Simulation summary

LiGa3As2Te2 (P-4m2)
functional: DD-r²SCANH with spin-orbit coupling
bandgap difference (lowest direct − fundamental, DD-r2SCANH): 0.00 eV

chalcopyrite copper aluminium disulphide
functional: DD-r²SCANH with spin-orbit coupling
bandgap difference (lowest direct − fundamental, DD-r2SCANH): 0.00 eV

LiAuS (Fddd)
functional: DD-r²SCANH with spin-orbit coupling
bandgap difference (lowest direct − fundamental, DD-r2SCANH): 0.00 eV

Mg3ZnTe4 (P-43m)
functional: DD-r²SCANH with spin-orbit coupling
bandgap difference (lowest direct − fundamental, DD-r2SCANH): 0.00 eV

Cd5Te4S (Imm2)
functional: DD-r²SCANH with spin-orbit coupling
bandgap difference (lowest direct − fundamental, DD-r2SCANH): 0.00 eV

spinel ZnGa2O4 (Fd-3m)
functional: DD-r²SCANH with spin-orbit coupling
bandgap difference (lowest direct − fundamental, DD-r2SCANH): 0.19 eV

Ge4Se3S (P-1)
functional: DD-r²SCANH with spin-orbit coupling
bandgap difference (lowest direct − fundamental, DD-r2SCANH): 0.00 eV

MgCd4O5 (I4/m)
functional: DD-r²SCANH with spin-orbit coupling
bandgap difference (lowest direct − fundamental, DD-r2SCANH): 1.24 eV

RuTeSe (P2_13)
functional: DD-r²SCANH with spin-orbit coupling
bandgap difference (lowest direct − fundamental, DD-r2SCANH): 0.20 eV

KLiSe2O7 (P-1)
functional: DD-r²SCANH with spin-orbit coupling
bandgap difference (lowest direct − fundamental, DD-r2SCANH): 0.00 eV

SnS2 (stannic sulfide) (Fd-3m)
functional: DD-r²SCANH with spin-orbit coupling
bandgap difference (lowest direct − fundamental, DD-r2SCANH): 0.10 eV

Y4Zr3O12 (P-1)
functional: DD-r²SCANH with spin-orbit coupling
bandgap difference (lowest direct − fundamental, DD-r2SCANH): 0.14 eV

BiAl(BO3)2 (R-3)
functional: DD-r²SCANH with spin-orbit coupling
bandgap difference (lowest direct − fundamental, DD-r2SCANH): 0.15 eV

CuCd2GaSe4 (Pmn2_1)
functional: DD-r²SCANH with spin-orbit coupling
bandgap difference (lowest direct − fundamental, DD-r2SCANH): 0.00 eV

Y3BiO7 (Cmcm)
functional: DD-r²SCANH with spin-orbit coupling
bandgap difference (lowest direct − fundamental, DD-r2SCANH): 0.23 eV

SrCa(O2)2 (P4/mmm)
functional: DD-r²SCANH with spin-orbit coupling
bandgap difference (lowest direct − fundamental, DD-r2SCANH): 0.00 eV

AgC2N3 (P3121)
functional: DD-r²SCANH with spin-orbit coupling
bandgap difference (lowest direct − fundamental, DD-r2SCANH): 0.13 eV

CsLaMgTe3 (Cmcm)
functional: DD-r²SCANH with spin-orbit coupling
bandgap difference (lowest direct − fundamental, DD-r2SCANH): 0.12 eV

Ca2MoO5 (C2)
functional: DD-r²SCANH with spin-orbit coupling
bandgap difference (lowest direct − fundamental, DD-r2SCANH): 0.11 eV

Ca2V2O7 (calcium pyrovanadate) (P-1)
functional: DD-r²SCANH
bandgap difference (lowest direct − fundamental, DD-r2SCANH): 0.03 eV

Zn3BeS4 (R3m)
functional: DD-r²SCANH with spin-orbit coupling
bandgap difference (lowest direct − fundamental, DD-r2SCANH): 0.00 eV

NaBa4B10O18ClF2 (P21/c)
functional: DD-r²SCANH with spin-orbit coupling
bandgap difference (lowest direct − fundamental, DD-r2SCANH): 0.00 eV

Ba2GeS4 (Pnma)
functional: DD-r²SCANH with spin-orbit coupling
bandgap difference (lowest direct − fundamental, DD-r2SCANH): 0.00 eV

Cd4ZnSe5 (R3m)
functional: DD-r²SCANH with spin-orbit coupling
bandgap difference (lowest direct − fundamental, DD-r2SCANH): 0.00 eV

ZrMo2O8 (P213)
functional: DD-r²SCANH with spin-orbit coupling
bandgap difference (lowest direct − fundamental, DD-r2SCANH): 0.10 eV

La2TiO5 (Cmcm)
functional: DD-r²SCANH with spin-orbit coupling
bandgap difference (lowest direct − fundamental, DD-r2SCANH): 0.07 eV

BiTaO4 (bismuth orthotantalate) (Pbcn)
functional: DD-r²SCANH with spin-orbit coupling
bandgap difference (lowest direct − fundamental, DD-r2SCANH): 0.07 eV

2H-tungsten(IV) selenide
functional: DD-r²SCANH with spin-orbit coupling
bandgap difference (lowest direct − fundamental, DD-r2SCANH): 0.29 eV

orthorhombic calcium metastannate
functional: DD-r²SCANH with spin-orbit coupling
bandgap difference (lowest direct − fundamental, DD-r2SCANH): 0.09 eV

K2UTeO7 (P2_1/c)
functional: DD-r²SCANH with spin-orbit coupling
bandgap difference (lowest direct − fundamental, DD-r2SCANH): 0.04 eV

Y2GeO5 (yttrium oxyorthogermanate) (C2/c)
functional: DD-r²SCANH with spin-orbit coupling
bandgap difference (lowest direct − fundamental, DD-r2SCANH): 0.00 eV

Ag2ZnSiTe4 (I-4)
functional: DD-r²SCANH with spin-orbit coupling
bandgap difference (lowest direct − fundamental, DD-r2SCANH): 0.00 eV